Calculated properties

Q: What does r²SCAN+rVV10 give for AgAlTeS (Cc)?
A: The rigidity modulus is 18 GPa and the elastic modulus is 49 GPa.

Q: What does r2SCAN give for Sc3InSe6 (R3)?
A: The magnetization M is 0.00 μB per atom.

Q: What does r²SCAN+rVV10 give for CsCl-type CaTl?
A: The mass density is 7.23 g/cc, the energy above the convex hull of competing phases is -71 meV atom⁻¹, the atomisation energy per atom is 2.82 eV atom⁻¹ and the electronic DOS g(E_F) is 0.43 per eV per atom.

Task: estimate the r2SCAN result for pyrite-type ZnSe₂.
Answer: average volume per atom 20.9 Å³ per atom

Q: What does r2SCAN give for ordered Hf₀.₅Zr₄.₅In (P4/mmm)?
A: The average volume per atom is 22.7 Å³ per atom.

Q: What does r2SCAN give for BaCu₂O₂ (I4₁/amd)?
A: The formation energy is -1.50 eV atom⁻¹.

Q: What does r2SCAN give for Sm₂NiP₂ (P6₃/mmc)?
A: The formation energy is -1.49 eV atom⁻¹.

Task: estimate the HSE06 result for La₃AsS₆ (Cmc2₁).
Answer: theoretical E_g 2.62 eV

Q: What does r2SCAN give for the Zr₂Ti₂N₃ (101) surface (C2/m)?
A: The workfunction is 2.68 eV.

Q: What does HSE06 give for ZrSi₂O₆ (C2/c)?
A: The theoretical minimum vertical gap between the valence and conduction bands is 5.92 eV and the bandgap calculated with spin–orbit coupling (SOC) is 5.88 eV.

Q: What does Boltzmann equation in r²SCAN give for K3LiIrO4 (C2/c)?
A: The Wigner coherence term as a fraction of the total lattice thermal conductivity at 300 K (r2SCAN, Boltzmann transport) is 20.23 % and the r2SCAN average phonon linewidth-to-frequency ratio at 300 K is 4.4 %.

Task: estimate the r²SCAN with the coupling to phonons result for NiAl3 (Pnma).
Answer: r2SCAN electronic specific heat coefficient γ, including any spin-orbit correction 3.41 mJ/(mol K²)

Q: What does r2SCAN give for CsGaS₂-mC16?
A: The largest principal value of the r2SCAN BTE lattice thermal conductivity tensor at 300 K is 3.57 W m-1 K-1.

Q: What does r²SCAN+rVV10 give for K₄MgF₆ (R3̄c)?
A: The compression modulus is 40 GPa.

Q: What does r2SCAN give for Zr₅AgPb₃ (P6₃/mcm)?
A: The mass density is 9.75 g/cc, the energy above the convex hull of competing phases is -10 meV atom⁻¹, the atomisation energy per atom is 4.76 eV atom⁻¹ and the electronic DOS g(E_F) is 0.80 per eV per atom.

Task: estimate the time-dependent r²SCAN result for V5GaC2 (Immm).
Answer: main EELS peak energy (TDDFT) 22.8 eV